{"compound": "zinc-blende gallium arsenide", "space_group": "F-43m", "system": "tin-on-gallium substitution neighboring a gallium vacancy defect, charge -1, spin 1/2, about C1 symmetry, nucleus: As with 4 Ga at 2.45 to 2.48 Å, 4.07 Å from the atom with the most spin, the higher in isotropic coupling's size of 2 such", "method": "DD-PBE0 on HSE06 geometries", "remark": "probably depends on the cell's size; sensitive to the k-mesh", "⁷⁵As nuclear quadrupole coupling constant [MHz]": 10.8, "Voronoi spin population of the atom [electrons]": 0.046}